With ωB97M-V/C-PCM//B3LYP-D4, we obtain for the Zr–O bond-breaking reaction of the ZrO<sub>2</sub> model cluster Zr(OH)<sub>3</sub>-OZr(OH)<sub>3</sub> with HO<sub>2</sub>⁻ (O–O bond retained) in water (1 M etchant, 3 more waters treated explicitly, bond from the metal to the incoming group forms first) (remark: this method missed its lab check; in ωB97M-V/SMD it lies below a neighboring minimum, so is no barrier from that side; includes the metal's uptake of water; the metal may hold too few waters; forms with a further bridge, which can be much lower, were left out) a ΔG of TS2 vs. separated reactants (H transfer, 25 °C) of -185.8 kJ/mol.
With ωB97M-V/SMD//B3LYP-D4, we obtain for the Ge-O hydrolysis step in acidic wet etching of GeO<sub>2</sub> (modeled by the Ge(OH)<sub>3</sub>-OGe(OH)<sub>3</sub> cluster) with aqueous H<sub>3</sub>O⁺ (4 extra explicit H2O, [etchant] = 1 M, associative pathway) (remark: this method missed its lab check; in ωB97M-V/SMD it lies below a neighboring minimum, so is no barrier from that side; probably too high, as the hydronium must stay beside the bond) a ΔG of TS2 vs. separated reactants (H transfer, 25 °C) of 33.3 kJ/mol and a TS3 free energy referenced to the free reactants (H transfer, 25 °C) of 35.1 kJ/mol.
Calculations on the aqueous cleavage of the Ge-O bond of Ge(OH)3-OSiH3 (a cluster model of SiGe's oxide) by acid hydrolysis with H3O⁺ (6 further explicit waters, etchant at 1 mol/L, associative path) with ωB97M-V/SMD//B3LYP-D4 (remark: this method missed its lab check; in ωB97M-V/SMD it lies below a neighboring minimum, so is no barrier from that side; probably too high, as the hydronium must stay beside the bond) yield a free energy at 25 °C of the second activated complex (2 hydrogen transfers) relative to the sum of the individual reactant free energies of 37.6 kJ/mol.
With PBE0-D3(BJ)/SMD//B3LYP-D4, we obtain for the aqueous cleavage of the Ge-O bond of Ge(GeH3)3-OGeH3 (a cluster model of germanium's native oxide) by HF with H3O⁺ (3 further explicit waters, etchant at 1 mol/L, its parts already together, associative path) (remark: this method missed its lab check; no saddle was found, so a constrained structure stands in for it) a Gibbs free energy of TS2 (Ge–O bond cleavage) relative to the separated reactants at 25 °C of 10.8 kJ/mol.
With LC-ωPBE-D3(BJ)/SMD//B3LYP-D4, we obtain for Hf silicate Hf-O scission by HF<sub>2</sub>⁻ (Hf(OH)<sub>3</sub>-OSi(OH)<sub>3</sub> cluster, aqueous phase) (1 M etchant, 3 more waters treated explicitly, bond from the metal to the incoming group forms first) (remark: this method missed its lab check; includes the metal's uptake of water; the metal may hold too few waters; forms with a further bridge, which can be much lower, were left out) a Gibbs free energy of TS2 (Hf–F bond formation) relative to the separated reactants at 25 °C of -51.6 kJ/mol.
With LC-ωPBE-D3(BJ)/SMD//B3LYP-D4, we obtain for Si–H hydrolysis of SiH<sub>3</sub>-H (aqueous, NH<sub>3</sub>-assisted) (3 extra explicit H2O, [etchant] = 1 M, associative pathway) (remark: this method missed its lab check; no saddle was found, so a constrained structure stands in for it) a Gibbs free energy of TS2 (Si–H bond cleavage) relative to the separated reactants at 25 °C of 94.3 kJ/mol.
With ωB97M-V/C-PCM//B3LYP-D4, we obtain for the aqueous cleavage of the Si-P bond of SiH2(OH)-PH2 (a cluster model of phosphorus-doped silicon) by acid hydrolysis with H3O⁺ (direct reaction in 1 M etchant without forming an adduct, 3 extra explicit solvent waters) (remark: this method missed its lab check; no saddle was found, so a constrained structure stands in for it; probably too high, as the hydronium must stay beside the bond) a Gibbs energy of the second transition state relative to the separated reactants (Si-O forms, Si-P breaks and H transfer, 25 °C) of 54.5 kJ/mol.
With LC-ωPBE-D3(BJ)/SMD//B3LYP-D4, we obtain for the aqueous cleavage of the Si-O bond of Si(OH)2-O in the ring Si(OH)2O(Si(OH)2O) (a cluster model of strained SiO2) by HF with H3O⁺ (microsolvated by 3 additional H2O, c(preassociated etchant) = 1 mol/L, associative path) (remark: this method missed its lab check; no saddle was found, so a constrained structure stands in for it; in ωB97M-V/SMD it lies below a neighboring minimum, so is no barrier from that side) a Gibbs free energy of TS2 (Si–O bond cleavage) relative to the separated reactants at 25 °C of -10.8 kJ/mol.
With ωB97M-V/C-PCM//B3LYP-D4, we obtain for the aqueous cleavage of the Ge-Si bond of GeH2-Si on an edge of a ten-atom cage cut from silicon and capped with H, as on a (100) face, with Si elsewhere (a cluster model of SiGe) by water (adduct-free direct route in pure H₂O, 3 explicit waters in addition to the reactants) (remark: this method missed its lab check; in ωB97M-V/SMD it lies below a neighboring minimum, so is no barrier from that side) a ΔG of TS2 vs. separated reactants (H transfer, 25 °C) of 172.3 kJ/mol.
With r²SCAN-D4/SMD//B3LYP-D4, we obtain for the aqueous cleavage of the Hf-O bond of Hf(OH)3-OY(OH)2(H2O) (a cluster model of doped or mixed HfO2) by HF with H3O⁺ (3 further explicit waters, etchant at 1 mol/L, its parts already together, a path on which the metal first binds the new group) (remark: this method missed its lab check; in ωB97M-V/SMD it lies below a neighboring minimum, so is no barrier from that side; includes the metal's uptake of water; the metal may hold too few waters; forms with a further bridge, which can be much lower, were left out) a ΔG of TS2 vs. separated reactants (H transfer, 25 °C) of -185.2 kJ/mol and a ΔG(TS3, Hf–O cleavage) vs. separated reactants at 25 °C of -183.1 kJ/mol.
With ωB97M-V/SMD//B3LYP-D4, we obtain for Si–Ge bond cleavage in SiH(GeH<sub>3</sub>)<sub>2</sub>-GeH<sub>3</sub> (SiGe cluster model) by HF<sub>2</sub>⁻ and NH<sub>4</sub>⁺ in aqueous solution (microsolvated by 3 additional H2O, c(preassociated etchant) = 1 mol/L, associative path) (remark: this method missed its lab check; no saddle was found, so a constrained structure stands in for it; in ωB97M-V/SMD it lies below a neighboring minimum, so is no barrier from that side) a Gibbs energy of the Si–Ge cleavage/H-transfer transition state TS2 at 25 °C relative to the reactants at infinite separation of 88.7 kJ/mol.
Calculations on the aqueous cleavage of the Si-N bond of Si(NH2)(OH)2-NH2 (a cluster model of silicon nitride) by H3PO4 (3 further explicit waters, etchant at 1 mol/L, associative path) with PBE0-D3(BJ)/SMD//B3LYP-D4 (remark: this method missed its lab check; in ωB97M-V/SMD it lies below a neighboring minimum, so is no barrier from that side) yield a ΔG of TS2 vs. separated reactants (H transfer, 25 °C) of -33.3 kJ/mol.